DFT results

amorphous SiO2 with 4.1×10¹⁴ OH/cm², reaction [CHO2]* + Hf(NMe2)4 → NMe2* + [CHO2]Hf(NMe2)3 (Hf(NMe2)4 = tetrakis(dimethylamido)hafnium) at a full inhibitor layer of HCOOH (bound by HCOOH + OH* → CHO2* + H2O; 4.1 per nm²), less one molecule per cell,, at a gas pressure of 10 Pa, in a 1.45 nm² simulation cell by transition-state theory on optB88-vdW//r2SCAN+rVV10 (remark: not checked against measurements; a higher saddle may lie on the way; one patch of a glass that a learned potential made; the slab has a lower form; with estimated vibrations) → log10 of the forward rate constant from the adsorbed state (s⁻¹) at 250 °C 4.3
ion-pair process e⁻ + BH2(CO) → [BH2]⁻ + [CO]⁺ + e⁻ (gas phase) by PBE0-D3(BJ)//ωB97X-D3(BJ) (remark: not checked against measurements; a ground state's spin is unsure) → reaction threshold energy from thermochemistry at 0 K 16.14 eV
Si(001)-(2×1) with all other surface sites capped by H, reaction SiH3Cl(g) → SiH2Cl* + H* (dissociative adsorption; SiH2Cl goes to the Ge atom and H to the Si atom) at the two atoms of one dimer (bare Si and bare Ge), in-plane supercell area 2.36 nm² by r2SCAN+rVV10 (remark: not checked against measurements) → reactant adsorption energy (negative if bound) -0.45 eV, E_rxn (product vs. separated reactants) -2.18 eV
amorphous InGaZnO4 (cooled at 3 K/ps), Ga atom (with a share of the trapped electrons; neighbours O at 1.86, 1.88 and 2.18 Å; nearest metal Zn at 2.44 Å; 1.67 Å from the defect) at an O vacancy holding one H (charge -1; as H on metal; the missing O was bonded to 1 In, 1 Ga and 2 Zn; nearest metals Ga at 1.7 Å, Zn at 1.9 Å, In at 2.4 Å, Zn at 2.5 Å and Ga at 3.5 Å) by LAK ΔSCF on r2SCAN geometries (remark: not checked against measurements; a learned potential made the glass; it may ionize in a larger cell; metals trap two of the electrons, and in HSE06 such forms are almost never as stable as charge +1; without the cell's charged background, about 0.2 eV higher per unit of positive charge) → XPS chemical shift ΔEb of the Ga 2p level relative to its mean in the defect-free film -0.93 eV
amorphous oxide with a metal composition of In:Ga:Zn = 3:1:1, In atom (with a share of the trapped electrons; neighbours O at 2.11, 2.16, 2.26 and 2.28 Å; nearest metal In at 2.72 Å; 4.43 Å from the defect) at interstitial H (charge -1; as a hydroxyl; nearest metals Ga at 2.3 Å, In at 2.5 Å, In at 2.5 Å, In at 2.8 Å and Ga at 2.9 Å) by r2SCAN (remark: such values missed their lab check, which had only other elements; a learned potential made the glass; it may ionize in a larger cell; metals trap two of the electrons, and in HSE06 such forms are almost never as stable as charge +1; includes a lasting rearrangement of the glass) → ¹¹⁵In quadrupolar coupling constant C_Q -277 MHz, EFG asymmetry parameter η 0.56
Cl-atom loss on electron ionization of gaseous AlFCl (products: AlF⁺ + Cl + 2 e⁻) by B2GP-PLYP-D3(BJ)//ωB97X-D3(BJ) (remark: not checked against measurements) → reaction threshold energy from thermochemistry at 0 K 12.46 eV
the gas-phase dissociative ionization e⁻ + GeH2(vinyl) → GeH(vinyl)⁺ (rearranged) + H + 2 e⁻ by B2GP-PLYP-D3(BJ)//ωB97X-D3(BJ) (remark: not checked against measurements) → reaction threshold energy from thermochemistry at 0 K 9.55 eV
C-doped polar orthorhombic Hf0.5Zr0.5O2 (Pca2₁) with C on 6.25% of cation sites, at zero stress, single quasirandom Hf15Zr15C2O64 supercell without domain walls, tensor axes: 1 long axis, 3 along P (P = 0 in fluorite) by HSE06 (remark: not checked against measurements) → piezoelectric strain constant d33 -0.1 pm/V, piezoelectric strain constant d31 -4.3 pm/V, piezoelectric strain constant d32 -1.9 pm/V, piezoelectric strain constant d15 -4.1 pm/V, piezoelectric strain constant d24 5.1 pm/V, d33,f (clamped film, along c) -1.81 pm/V
surface reaction Al(CH3)Br2_ads → Al(CH3)Br_ads + Br_ads on single-crystal Mo(111) by optB88-vdW//rev-vdW-DF2 (remark: the same calculation in rev-vdW-DF2 missed its lab check) → transition-state energy relative to the adsorbed reactant 0.16 eV, ETS − E(gas-phase reactant) -3.46 eV
F-terminated Si(100)-(2×1), one F per dimer atom, etch step F2(g) → F (on a further Si) + F (on its neighbour Si and a further Si), with the surface's Si-Si parted (the first reaction of F2 near the Ge-Si back bond of (*Si)2GeF2; once the site has reacted with 1 F2; Ge in place of the reacting Si atom), 1.18 nm² slab cell by r2SCAN+rVV10 (remark: the saddle may be that of another motion) → F-F distance at the transition state, a bond that the reaction breaks 1.40 Å, minimum possible magnitude of the TS imaginary frequency 59 1/cm
gas-phase reaction InCl(OH)2 → In(OH)2 + Cl by a collision-limit estimate on CCSD(T)//PBE0-D3(BJ) (remark: not checked against measurements) → maximum possible log10 k∞ at 200 °C, k∞ in s⁻¹ -23.5, maximum possible log10 k∞ at 300 °C, k∞ in s⁻¹ -16.4, maximum possible log10 k∞ at 400 °C, k∞ in s⁻¹ -11.5
the asymmetric 35.4° grain boundary (1 -4 1)/(-11 -4 5) (Σ27) in fluorite CoSi2 by r2SCAN + Landauer transport (remark: this method missed its lab check on pure metals' clean boundaries; may depend on the cell's size) → specific resistance (resistance × area) 2.27 fΩ m², average electron reflection coefficient, incident from the (1 -4 1) grain 64.3 %, average electron reflection coefficient, incident from the (-11 -4 5) grain 64.7 %, Landauer–Büttiker conductance per unit area 0.2839 ×10¹⁵ S/m²
monoclinic HfO2 (space group P21/c), S on O's site, on the 4e site with 3 Hf + 1 O neighbours at a mean 2.19 Å by r2SCAN with HSE06 band edges (remark: such peaks were too low in GaN) → photoluminescence peak energy for radiative recombination of a conduction-band electron with the defect in charge state +2 1.21 eV
hydroxylated (-111) face of monoclinic-phase ZrO2 bearing 4.5 bridging OH groups per square nanometer, C atom (in C9H24HfN3; bonded to 2 H, N and C; one of 3 alike) of the adsorbed product of the step O-H* + Hf(NEtMe)4 → O-Hf(NEtMe)3* + HNEtMe, coverage 0.75 × 10¹⁴ cm⁻² by HSE06 ΔSCF on r2SCAN+rVV10 geometries (remark: not checked against measurements; the product may have lower forms) → C 1s BE shift from C with 2 H, N and C as bonded neighbors in TEMAH vapor -0.67 eV
the gas-phase dissociation W(PF3)⁻ → W⁻ + PF3 by ωB97M-V//ωB97X-D3(BJ) (remark: not checked against measurements; includes a large, rough spin-orbit shift; a ground state's spin is unsure) → ΔE of dissociation at 0 K 1.30 eV
aqueous hydrolysis of the germanium model compound GeF3-GeH3 at the Ge-Ge bond, microsolvated by 3 additional waters, in pure water, associative channel, not the lowest located by LC-ωPBE-D3(BJ)/SMD//B3LYP-D4 (remark: this method missed its lab check; ωB97M-V's barriers for Ge and SiGe are far above those from measured etch rates) → Gibbs energy of activation at 25 °C taken as the largest increase from the reactants or any preceding minimum 195.1 kJ mol⁻¹
TiO2 in the rutile structure with Be on 1 of the Ti sites and 1 O site left vacant in 12 formula units, minimum-energy configuration among those examined, no residual stress, sp. gr. P1, rutile parent-cell axes (a ≤ b) by r2SCAN+rVV10 (remark: not checked against measurements; undoped rutile TiO2 comes out much too soft; includes local shifts around the defects) → mean Ti polar displacement along the a axis 0.004 Å, mean polar displacement Δ_Ti along b 0.002 Å, mean polar off-centring of titanium along the c axis 0.056 Å
AlSb (space group F-43m), (111) intrinsic stacking fault, stretched by 3% perpendicular to the plane, with the work term for that constant stress included, periodic images 51 Å apart by HSE06 on r2SCAN geometries (remark: not checked against measurements) → computed bandgap narrowing 0.023 eV, valence-band offset relative to the perfect crystal (positive when the edge is higher) 0.023 eV, conduction band offset relative to the perfect crystal (positive upward) 0.000 eV, computed band gap of the perfect crystal 1.674 eV
wz-AlN with a cation-site La concentration of 16.7%, film orientation (0001), +1% biaxial strain, single quasi-random Al40La8N48 supercell, mono-domain by LDA (remark: not checked against measurements) → piezoelectric stress constant e33 1.55 C/m², piezoelectric stress constant e31 -0.62 C/m², piezoelectric stress constant e15 -0.56 C/m², effective piezoelectric stress coefficient e31,f of a clamped film -1.20 C/m²
gas-phase dissociative ionization e⁻ + MoO(NMe2) → MoO + NMe2⁺ + 2 e⁻ by B2GP-PLYP-D3(BJ)//ωB97X-D3(BJ) (remark: not checked against measurements; a ground state's spin is unsure; the ion is taken intact, though it has a lower isomer) → reaction threshold energy from thermochemistry at 0 K 12.59 eV
dissociation step SiH2N(CH3)2(a) → N(CH3)2(a) + SiH2(a) on the Si-terminated C49-TiSi2(021) slab (bulk cell with a < c < b) by rev-vdW-DF2 (remark: this method missed its lab check; no saddle was found on the path) → maximum energy along the proposed reaction path, relative to the adsorbed reactant 0.27 eV
Ni2Si (space group Pnma), free-standing [001] nanowire (d = 0.48 nm), Ni8Si4 per period, 12 atoms in total by r2SCAN (remark: magnetic here, unlike the bulk, perhaps spuriously; functionals differ widely on its moments; its moments gain little, and may vanish with more k-points) → maximum atomic magnetic moment 0.48 Bohr magnetons, minimum local magnetic moment (negative if antiparallel to the largest) -0.24 Bohr magnetons, signed sum of atomic magnetic moments in the 12-atom cell 0.05 Bohr magnetons
the W adatom on bcc W(310), ideal cut by r2SCAN (remark: this method missed its lab check) → migration barrier along [001] 2.08 eV, Ea (E_f + Em) for diffusion along [001] 2.41 eV, Em (⊥ [001]) 2.95 eV, total diffusion barrier perpendicular to [001] (formation energy plus migration barrier) 3.27 eV
beta-brass (CuZn) (space group Pm-3m), averaged over orientations, single crystal with fully diffuse surfaces by PBEsol + a Boltzmann size-effect model (remark: not checked against measurements; its bulk resistivity comes from a calculation that missed its lab check) → resistivity of a 5 nm wide square wire at 295 K 18.0 μΩ cm, resistivity of a 10 nm wide square wire at 295 K 11.0 μΩ cm, resistivity of a 20 nm wide square wire at 295 K 7.51 μΩ cm, resistivity of a 50 nm wide square wire at 295 K 5.41 μΩ cm